At the PBE+D3(BJ) level, TlInS3 in R3m (+1% biaxial strain in the (0001) plane) shows a lattice strain Δd/d$_0$ of the (0001) planes of -1.133 %.
At the DFT-r2SCAN level, AlBNSb in Pmm2, no. 25 shows an average DOS within approximately ±0.2 eV of the Fermi level of 0.226 states/eV per atom.